Hg<sub>4</sub>Se<sub>3</sub>Te (R3m) was studied in Stillinger-Weber (force field), where its lowest optical phonon at the zone centre (negative if imaginary) equals 28.85 cm⁻¹.